First-principles data

At the r2SCAN on HSE06 geometries level, Ag on Mg's site in MgO in Fm-3m (charge 0, spin 1/2, about D4h symmetry, nucleus: Ag with 6 O at 2.14 to 2.26 Å, part of the defect and with the most spin) (remark: transition-metal guests' couplings missed their lab check; the orbital term is left out, and may be large) shows an isotropic ¹⁰⁷Ag hf constant of 85.3 MHz and a b(¹⁰⁷Ag) (A∥ = a + 2b) of -32.3 MHz.
According to r2SCAN on HSE06 geometries, Ag_Al in alpha-aluminum oxide in R-3c, rhombohedral (charge -1, spin 1/2, about C1 symmetry, nucleus: Ag with 6 O at 2.02 to 2.31 Å, part of the defect and with the most spin) (remark: transition-metal guests' couplings missed their lab check; the orbital term is left out, and may be large) has an isotropic ¹⁰⁷Ag hf constant of 86.0 MHz and a b(¹⁰⁷Ag) (A∥ = a + 2b) of -32.8 MHz.